compound, system, theory, remark, core-electron binding energy shift ΔCEBE of Zn 2p from the Zn mean in the defect-free film [eV]
amorphous InGaZnO4 of low density (4.75 g/cm³), "Zn atom (neighbours O at 1.84, 1.86 and 1.89 Å; nearest metal Zn at 2.71 Å; 2.8 Å from the defect) at an O vacancy (charge +2; the missing O was bonded to 1 Ga and 2 Zn; nearest metals Ga at 2.5 Å, Zn at 2.8 Å, Zn at 2.9 Å, In at 3.0 Å and Ga at 3.7 Å)", HSE06 ΔSCF on r2SCAN geometries, "not checked against measurements; a learned potential made the glass; without the cell's charged background, about 0.2 eV higher per unit of positive charge", 0.98